{"compound": "Ba4SrAu2S4O4", "space_group": "No. 71", "method": "Hartree-Fock", "remark": "doubtful: it includes the strain energy of another functional's geometry", "energy of mixing from Ba4SrAu2O8 and Ba4SrAu2S8 in the I4/mmm structure [meV/atom]": 127.1}